First-principles data

At the PBE+D4 level, Ga4AsSb3 (Amm2) shows a calculated band gap of 0.00 eV. Experiment gives GaAs0.25Sb0.75 (alloy, F-43m) a band gap of 0.68 eV (polycrystal, 300 K, optical).
According to PBEsol, MgGeN2 (P3m1) ((0001)-plane biaxial strain: +1.6%) has a strain energy of 5.614 meV per atom and an average in-plane stress (tensile positive) of 4.691 GPa.
According to WC, the Ni-Al compound Ni3Al (Fm-3m) (remark: doubtful) has a mean density of states in a window of roughly ±0.2 eV centred on EF of 0.744 states/eV per atom.
At the SevenNet-0 (machine-learned potential) level, HfZrGe2O8 (I-4) ((001)-plane biaxial strain: +0.75%) shows an average volume per atom of 10.8 Å³/atom.
According to MACE-MPA-0 (machine-learned potential), zirconium tantalum tungsten carbide (ZrTa3WC5) (Cm) has a lowest ω_opt(Γ) (< 0 if imaginary) of 57.57 cm⁻¹.
According to AM05, RuAl2 (Fddd) (remark: without LO-TO splitting) has a highest phonon wavenumber at q = 0 (without LO–TO splitting) of 475 cm⁻¹.
At the MACE-MPA-0 (machine-learned potential) level, scandium gallium aluminum nitride (Sc3GaAlN5) (Cm) shows an average volume per atom of 10.6 Å³/atom.
At the vdW-DF-cx level, MnFeNi (Imm2) (remark: doubtful) shows a mean carrier speed at the Fermi energy of 2.202 10⁵ m/s.